formula; space group; functional; remark; shear modulus (Hill average) [GPa]; Young's modulus (Hill average) [GPa]; Poisson's ratio (Hill average); longitudinal speed of sound in a polycrystal [km/s]; transverse speed of sound in a polycrystal [km/s]; elastic Debye temperature [K]
PtAgCuAl; Pmmm; EAM (force field); doubtful: it relaxed to a cell whose proportions differ from the given one's by over 8%; 52.49; 140.2; 0.336; 4.357; 2.167; 296.1